First-principles data

Q: What does HSE06 give for Al on Ga's site with added F near the interface of amorphous SiO2 on amorphous InGaZnO4 (model 2) (6.4 Å into the amorphous InGaZnO4 from interface 1) (remark: one site in one model; the passivant doesn't stay bonded at the defect; includes a wider rearrangement of the stack; involves a charge at which the stack's own anions bond to each other; this method missed its lab check)?
A: The transition level above valence band of amorphous InGaZnO4 (+2/-1) is 1.36 eV.